Computed values

| Compound | Space group | Case | Theory | Remark | Result |
|---|---|---|---|---|---|
| SnSiO4 | I-4, #82 | ε_biax = +3% in the (001) plane | MACE-MPA-0 (machine-learned potential) | - | volume per atom 19.1 Å^3/atom |
| MnSnAl | P42/mmc | - | GGA-PBEsol | - | compression modulus 95 GPa |
| Cd5Cu | P-3m1, #164 | - | PET-MAD-S 1.6 (machine-learned potential) | - | volume per atom 19.6 Å^3/atom |
| Ru3AgCu2 | P4/mmm, #123 | - | SG4 | - | formation enthalpy 0.50 eV/atom |
| Ca2YS3 | P-3m1 | - | GGA-PBEsol | - | compression modulus 74 GPa |
| Ba2SnTe3 | P-3m1, #164 | - | rev-vdW-DF2 | - | formation enthalpy -1.29 eV/atom |
| Hf2S2SeTe | P3m1, #156 | cell parameters taken from Ti2S2SeTe | vdW-DF3-opt1 | - | calculated bandgap energy 0.00 eV |
| RbGaH | R-3m, #166 | - | r²SCAN | - | theoretical density 3.608 g/cm³; unit-cell edge length a 4.800 angstrom; unit-cell edge length c 21.62 angstrom; mean distance d_avg of the 4 nearest atoms from the Rb site 2.872 angstrom |
| Cu3Au3As2 | Fmmm, #69 | - | GGA-PBEsol | doubtful | mean clamped-ion dielectric constant 11.98; directionally averaged long-wavelength refractive index 3.461 |
| CaLaZnIn | Imm2, #44 | - | r²SCAN | - | volume per atom 27.9 Å^3/atom |
| Mg2ZnI6 | C2/m, #12 | - | PET-OMat-S+D3(BJ) (machine-learned potential) | - | formation enthalpy -1.17 eV/atom |
| Mg2GeSn | I4/mmm | - | r²SCAN | - | formation enthalpy -0.04 eV/atom |